First-principles data

CoIr in P-3m1, no. 164, (10-11) surface plane, 4.4 Å thick; HISS; average DOS within approximately ±0.2 eV of the Fermi level: 0.404 states/eV per atom; spin polarization ratio near the Fermi energy: 17.04 %; largest atomic spin magnetic moment: 2.281 Bohr magnetons
S2Se6Sn3Ti, Te substitutional on S (next to 2 Sn and 1 Ti) in a sheet, doped with 25% tellurium; HSE06 (remark: doubtful); electron affinity (EA): 5.6 eV
LuHOSe in P21/m; PBEsol; static εr: 14
Al4PtRh3 in P4/mmm, no. 123, (110) surface plane, 10.4 Å thick; HSE06; work function Φ: 4.8 eV